DFT results

pyrite-type PbO2 (space group Pa-3), Cr substituting for Pb, 1 in 8 / DFT (PBEsol) (remark: doubtful: the moment doesn't fit the electron count, so bands are partly filled on this k-mesh) / total magnetization of the cell 1.531 μB / maximum site-projected spin moment 1.224 μB